{"formula": "MgLi2I4", "sg": "Cmmm", "case": "in the unit cell of Li2CdI4", "xc": "r2SCAN+D3(BJ)", "remark": "without LO-TO splitting", "ω_max(Γ) [cm-1]": 293}
{"formula": "epsilon-tantalum mononitride", "sg": "P-62m", "case": "(0001) in-plane biaxial strain of +0.8%", "xc": "HSE06 hybrid DFT", "remark": "without LO-TO splitting", "ω_max(Γ) [cm-1]": 693}